DFT-PBE gives orthorhombic Ge3Si11 (Imm2, No. 44) (P = 3 GPa) a me* of 0.28 mₑ.
PW91 gives monoclinic AgHgAsS3 (Cc, No. 9) a me* of 0.56 mₑ.
DFT-PBE gives monoclinic Y2GeSiO7 (Cm, No. 8) a me* of 0.48 mₑ.
TPSS predicts that monoclinic ordered In0.5Al1.5O3 (Cm, No. 8) has a me* of 0.34 mₑ.